First-principles data

When the reaction O-[C4H12NSi]* + Mo(NtBu)2(NMe2)2 → O-Mo(NtBu)2(NMe2)* + [C4H12NSi]NMe2 (Mo(NtBu)2(NMe2)2 = bis(tert-butylimido)bis(dimethylamido)molybdenum) at a full inhibitor layer of bis(dimethylamino)dimethylsilane (bound by SiMe2(NMe2)2 + H* → SiC4H12N* + C2H7N; 1.8 per nm²), less one molecule per cell, on amorphous Al2O3 with 7.2 OH per nm² (1.11 nm² cell) is calculated with HSE06-D3(BJ)//r2SCAN+rVV10 (remark: not checked against measurements; an unconfirmed saddle; crowded by its periodic images; one patch of a glass that a learned potential made; other bonds change too; the slab has a lower form), the surface reaction barrier starting from the adsorbed state is 1.81 eV. We ran r2SCAN+rVV10 on the reaction C2H4(g) → C2H4* (addition to dangling bonds; one C atom bonds to each site) at an atom of a step's edge and a top atom bonded to it (bare Si and bare C) on otherwise H-covered 4H-SiC(000-1) with bilayer steps (2.62 nm² cell) (remark: not checked against measurements) and found that its adsorption energy prior to reaction, negative for binding is -0.36 eV and its product energy referenced to the separated reactants is -2.43 eV. When interstitial N in InGaZnO4 (space group P2/m) (with its cations ordered, net spin 1 μB at charge +2 and 2 μB at charge +1, in a metastable form at charge +2) is calculated with HSE06 (remark: one charge is never the lowest (negative U); such values missed their lab check), the effective vibrational energy ħΩ of the charge +2 state along the +2/+1 configuration coordinate is 28 meV, the Franck–Condon relaxation energy in charge state +1 after a vertical transition from charge state +2 is 1.99 eV, the Huang-Rhys parameter for charge state +1, from the relaxed geometry of charge state +2 is 53 and the effective vibrational energy ħΩ of the charge +1 state along the +2/+1 configuration coordinate is 35 meV. When the reaction H* + H* → H2(g) (recombinative desorption) at neighbouring atoms of two dimers in one row (Si-H and Ge-H) on otherwise clean 2×1 surface of fully strained Si0.5Ge0.5(001) on Si, in-plane strain −2.0% (surface supercell of 2.36 nm²) is calculated with RPBE//r2SCAN+rVV10 (remark: r2SCAN+rVV10 missed its lab check on barriers; a higher saddle may lie on the way; one random arrangement of the alloy), the activation barrier is 1.78 eV and the backward barrier from the adsorbed products is 0.63 eV. We ran r²SCAN on H solute atom at the Σ9 (221) symmetric tilt grain boundary about the [1-10] axis in body-centred cubic Mo (1 solute atom per 0.89 nm²) (remark: this method missed its lab check) and found that its solute binding energy at the most stable site relative to an interstitial site in bulk Mo, negative if bound is -0.89 eV. We ran HSE06 on Y_{La} in A-La2O3 (total magnetic moment 0 μB for q = 0 and 1 μB for q = -1) (remark: such energies were too low in their lab check) and found that its E_abs for electron photoemission to the conduction band from q = -1 (vertical) is 1.19 eV. We ran r²SCAN on the 18 In atoms in amorphous In-Ga-Zn-O (In:Ga:Zn = 1:1:2) (sample 5, generated by quenching, no defect introduced) (remark: such values missed their lab check, which had only other elements; a learned potential made the glass) and found that its absolute indium-115 quadrupolar coupling C_Q averaged over all indium atoms is 224 MHz, its mean indium-115 quadrupolar coupling magnitude C_Q for the 11 atoms with 5 oxygen nearest neighbours is 236 MHz and its mean indium-115 quadrupolar coupling magnitude C_Q for the 6 atoms with 6 oxygen nearest neighbours is 220 MHz. We ran HSE06 on regular In-O bond near the a-Al2O3/a-InGaZnO4 interface (2.0 Å into the amorphous InGaZnO4 from interface 1, total charge 0, reaction: In-O + NH3 → In-NH2 + H-O) (remark: one path at one site in one model; the bonds that change differ from those named; an end point may not be fully relaxed; more than one step, with one saddle converged; not checked against measurements) and found that its activation energy of the forward reaction is 0.91 eV. We ran LAK on r2SCAN geometries on an H atom (neighbours Zn at 1.75 Å (which has 3 O), In at 1.96 Å (3 O); nearest O at 2.61 and 2.67 Å) at an O vacancy holding one H (charge 0; as H on metal; the missing O was bonded to 2 In and 1 Zn; nearest metals In at 1.8 Å, Zn at 2.0 Å, In at 2.2 Å, In at 3.5 Å and Ga at 3.5 Å) in amorphous In-Ga-Zn-O (In:Ga:Zn = 4:2:3) (remark: not checked against measurements; a learned potential made the glass; it may ionize in a larger cell; this form is never the stable one in HSE06) and found that its ¹H Fermi contact hyperfine coupling is 355 MHz, its ¹H hyperfine interaction along the principal axis of weakest coupling is 352 MHz, its intermediate-magnitude principal value of the ¹H hyperfine tensor is 353 MHz and its largest-magnitude eigenvalue of the ¹H hyperfine matrix is 360 MHz. When the aqueous cleavage of the Si-O bond of Si(CH3)(OH)2-OSiH3 (a cluster model of a low-k organosilicate) by HF2⁻ with NH4⁺ (3 further explicit waters, etchant at 1 mol/L, its parts already together, associative path) is calculated with r2SCAN-D4/SMD//B3LYP-D4 (remark: this method missed its lab check), the Gibbs free energy of association of the separated reactants into the reactant complex at 25 °C is 9.2 kJ mol⁻¹, the Gibbs free energy change at 25 °C from the separated reactants to transition state 1 (Si-F bond-forming step) is 60.7 kJ mol⁻¹, the ΔG(INT) vs. separated reactants (adduct, 25 °C) is 44.4 kJ mol⁻¹, the G(TS2) − G(separated reactants) for Si–O bond breaking with H transfer at 25 °C is 58.1 kJ mol⁻¹ and the Gibbs energy ΔG of the post-reactive complex relative to the reactants at infinite separation (25 °C) is -1.0 kJ mol⁻¹. We ran rev-vdW-DF2 on the elementary step cyclo[C(C(CH3)2)CHCHC(CH2)CHCH]* -> cyclo[C(C(CH2)(CH3))CHCHC(CH2)CHCH]* + H* on the Ru(0001) surface (remark: not checked against measurements) and found that its reaction energy at infinite separation of the adsorbed species is -0.49 eV. We ran r2SCAN+rVV10 on rescaled r2SCAN geometries on F_{i} in Rh (space group Fm-3m) (lowest-energy site, F coordinated by 4 Rh, F from HF with H2 released) (remark: not checked against measurements) and found that its dissolution energy neglecting zero-point vibrations is 5.24 eV and its solution energy with zero-point vibrational energy (ZPVE) evaluated at the r2SCAN level is 5.21 eV. When substitutional F at the O site in a-InGaZnO with In:Ga:Zn = 2:1:1 (O site originally coordinated by two Ga at 1.86 and 1.90 Å and one In at 2.05 Å) is calculated with DD-PBE0 (remark: a learned potential made the glass; not checked against measurements; one site in one model; includes a lasting rearrangement of the glass), the transition level (+1/−1) below Ec is 0.15 eV. When gaseous Ir(OAc)3⁺ (doublet, cation of: tris(acetato)iridium) is calculated with ωB97X-D3(BJ), the Ir–O distance (center to ligand) is 2.019 Å, the smallest O–Ir–O bond angle is 64 ° and the maximum O-Ir-O angle is 168 °. When an O atom (neighbours Ga at 1.80 Å (which has 4 O), In at 2.16 Å (6 O), In at 2.18 Å (5 O); 2.98 Å from the defect) at an O vacancy (charge +2; the missing O was bonded to 2 In and 1 Ga; nearest metals In at 2.5 Å, In at 2.6 Å, Ga at 2.9 Å, Ga at 3.1 Å and In at 3.5 Å) in amorphous In-Ga oxide (In:Ga = 3:1) is calculated with HSE06 ΔSCF on r2SCAN geometries (remark: not checked against measurements; a learned potential made the glass; without the cell's charged background, about 0.2 eV higher per unit of positive charge), the O 1s XPS binding energy shift vs. the mean over O atoms in the defect-free film is -0.12 eV. We ran r2SCAN+rVV10 on N2O on a Ge(100)-(2×1) slab whose dimer atoms each carry one H (intact molecule, surface coverage 0.78 nm^-2) (remark: not checked against measurements) and found that its energy of adsorption, negative when adsorption is favorable is -0.19 eV.